| compound | symmetry | functional | result |
|---|---|---|---|
| BaSr3Pd | No. 107 | DFT-r2SCAN | DOS near EF (about ±0.2 eV) 0.664 states/eV per atom; GH 9.66 GPa; Hill-averaged Young's modulus 23.75 GPa; C11 32.46 GPa; C12 10.15 GPa; C13 7.51 GPa |
| Ta2AgCo3Ni2 | No. 65 | DFT-r2SCAN | mass per unit volume 12.54 g/cm³; mean nearest-neighbor separation 2.502 angstrom; length of lattice vector a 7.180 angstrom; cell length b 7.394 angstrom; unit cell dimension c 3.811 angstrom; average distance from the Ag site to its 12 nearest neighbors 2.663 angstrom |